With HSE06 ΔSCF on r2SCAN+rVV10 geometries, we obtain for a C atom (in a molecule with no bond to the surface; bonded to 3 C and Hf; one of 2 alike) of intact adsorbed Hf(MeCp)2Me(OMe) on β-Si3N4(0001) with 6.0 NH2 and 6.0 NH per nm² (coverage 0.67 per nm²) (remark: its lab check passed, but had no case like this) a core-level C 1s binding energy (from the vacuum level of the adsorbate-free surface, calibrated to one measured line) of 289.05 eV.
Calculations on a C atom (bonded to H, C and 2 Co) of intact adsorbed dicobalt hexacarbonyl tert-butylacetylene on HfO2(-111) (monoclinic, clean surface) (adsorbate coverage of 0.76 per nm²) with PBEsol ΔSCF on r2SCAN+rVV10 geometries (remark: its lab check passed, but had no case like this; at best metastable, as a reacted form is lower) yield a core-level C 1s binding energy (from the vacuum level of the adsorbate-free surface, calibrated to one measured line) of 289.03 eV.
Calculations on a C atom (in a molecule with no bond to the surface; bonded to 2 H, C and Si) of intact adsorbed Si(nPr)(OMe)3 on α-cristobalite SiO2(101) slab with single (Q3) silanols at a coverage of 4.9 nm⁻² (adsorbate coverage of 0.61 per nm²) with HSE06 ΔSCF on r2SCAN+rVV10 geometries (remark: its lab check passed, but had no case like this) yield a core-level C 1s binding energy (from the vacuum level of the adsorbate-free surface, calibrated to one measured line) of 290.61 eV.
With HSE06 ΔSCF on r2SCAN+rVV10 geometries, we obtain for a C atom (in a molecule with no bond to the surface; bonded to 2 C and F; one of 2 alike) of intact adsorbed hexafluorobutadiene on am-Al2O3 with a surface OH concentration of 7.2 per nm² (adsorbate coverage of 0.90 per nm²) (remark: its lab check passed, but had no case like this; one small patch, and a learned potential made the glass; the surface is metastable, as it has a lower form) a core-level C 1s binding energy (from the vacuum level of the adsorbate-free surface, calibrated to one measured line) of 292.91 eV.